Compound & Space group & Case & Functional & Remark & Result \\
\hline
tetragonal CuAl3Sb2Te2 & #115 & - & PBEsol & - & E_form -0.20 eV per atom \\
hexagonal NaAlAsH & #186 & -2% strain applied along the [11-20] axis & HSE06 & - & calculated energy band gap 2.63 eV \\
rhombohedral AlGeSe & #166 & - & HSE06+D3(BJ) & - & calculated direct band gap 1.428 eV \\
InAl2N3 & I-4m2 & - & LDA & - & volume 11.7 Å³/atom \\
cubic LiTaOsPb & #216 & - & PBEsol & - & harmonic mean of the directional hole effective masses 0.479 m₀; G_Hill 64.31 GPa; isotropic Young's modulus in the Voigt–Reuss–Hill (VRH) scheme 172.0 GPa; elastic tensor component C11 234.6 GPa; elastic tensor component C12 146.7 GPa \\
tetragonal SrCa2Zn & #99 & - & r2SCAN & - & D(E) averaged from about 0.2 eV below to about 0.2 eV above EF 0.985 states/eV per atom; average band velocity magnitude at EF 3.309 10⁵ m/s; direction-averaged Drude plasma frequency 3.809 eV; Drude plasma frequency for light polarized in the basal plane 3.700 eV; intraband plasma frequency ωp (E ∥ c) 4.020 eV; direction-averaged ρλ 17.00 10⁻¹⁶ Ω m² \\
rhombohedral Sb2S2Te & #160 & - & rVV10 & - & average electron effective mass 0.50 m₀ \\
Ta3Nb2W & Cmmm & - & WC & doubtful: it includes the strain energy of another functional's geometry & mixing energy relative to Nb5W and Ta5W in the Cmmm structure -5.902 meV atom⁻¹ \\
tetragonal PdAuNi2Sn8 & #139 & - & PBEsol & - & D(E) averaged from about 0.4 eV below to about 0.4 eV above EF 0.431 states/eV per atom; highest Gamma-point phonon wavenumber of the calculated cell 174.8 cm^-1; mixing energy relative to PdNiSn4 and AuNiSn4 in the P4/mmm structure 1.838 meV atom⁻¹ \\
COS & R3m & - & HSE06+D3 & - & lowest zone-center optical phonon frequency (negative if imaginary) 88.78 cm^-1 \\
monoclinic dicopper tin trisulfide & - & +1% strain applied along the [001] axis & N12 & - & lowest zone-center optical phonon frequency (negative if imaginary) 58.35 cm^-1 \\
tetragonal NaLaZrO4 & #129 & - & r2SCAN & - & volume 15.1 Å³/atom \\
orthorhombic Sc4Pd3AuAg4 & #44 & - & LAK & doubtful: it includes the strain energy of another functional's geometry & E_form -0.47 eV per atom \\
hexagonal ZnAl2B6 & #191 & - & PET-OMat-S (machine-learned potential) & - & elastic tensor component C44 8.75 GPa; polycrystalline Poisson's ratio ν (Hill average) 0.307 \\
Al6P2AsSb3 & P3m1 & - & r2SCAN & - & lowest zone-center optical phonon frequency (negative if imaginary) 38.15 cm^-1 \\
tetragonal Mg2La2Pd & #139 & - & HSE06 & doubtful & D(E) averaged from about 0.2 eV below to about 0.2 eV above EF 0.665 states/eV per atom \\
orthorhombic TaNb3Au & #65 & - & PET-OMat-S (machine-learned potential) & - & polycrystalline shear wave velocity 1.735 km s⁻¹; ΘD (elastic) 222.6 K \\
2H-tin(IV) sulfide & - & +1.6% strain applied along the [11-20] axis & rev-vdW-DF2 & - & strain-induced change in total energy 1.852 meV atom⁻¹; tension-positive uniaxial stress 1.637 GPa \\
rhombohedral SnSi4C5 & #160 & - & LDA & - & average electron effective mass 0.29 m₀ \\
GaAl4N2P3 & I-4m2 & -2.4% biaxial strain in the (001) plane & PBEsol & - & volume 15.4 Å³/atom \\
orthorhombic Pb2BiInS5 & #36 & - & HSE06 & - & E_form -0.53 eV per atom \\
rhombohedral PbGe2Si5 & #160 & - & PBEsol & - & D(E) averaged from about 0.2 eV below to about 0.2 eV above EF 0.132 states/eV per atom \\
rhombohedral AuAgF6 & #148 & - & r2SCAN+SOC & - & average electron effective mass 1.34 m₀ \\
Cu2ZnBr4 & P-42m & at 3 GPa & PBEsol+D3(BJ)-ATM & - & calculated energy band gap 1.28 eV \\
In2Ga4NP4As & P1 & - & PET-OMAD-S+D3(BJ) (machine-learned potential) & without LO-TO splitting & highest phonon wavenumber at q = 0 (without LO–TO splitting) 546 cm^-1 \\
MgZnO2 & P-3m1 & -0.5% uniaxial strain along [0001] & r2SCAN & - & volume 9.5 Å³/atom \\
trigonal Zn8SeTe7 & #156 & - & rVV10 & - & calculated direct band gap 0.553 eV \\
rhombohedral Nb2AlN & #166 & - & PBEsol & - & direction-averaged ρλ 14.13 10⁻¹⁶ Ω m²; in-plane ρ0 × λ (⊥ c) 10.97 10⁻¹⁶ Ω m²; ρ0 × λ (∥ c) 33.26 10⁻¹⁶ Ω m²; polycrystalline Poisson's ratio ν (Hill average) 0.415; longitudinal wave velocity of the polycrystalline aggregate 5.748 km s⁻¹; polycrystalline shear wave velocity 2.191 km s⁻¹ \\
MnAlSi & Pnma & - & HSEsol & - & calculated energy band gap 1.92 eV \\
MgZr3N & Pmmm & -1.2% biaxial strain in the (100) plane & r2SCAN & without LO-TO splitting & highest phonon wavenumber at q = 0 (without LO–TO splitting) 589 cm^-1 \\
tetragonal Ti3MoNi2 & #123 & - & PET-OMat-S (machine-learned potential) & - & bulk modulus B 155 GPa \\
CoLi7 & I4/mmm & - & PBEsol & - & total magnetic moment per atom 0.14 μB per atom \\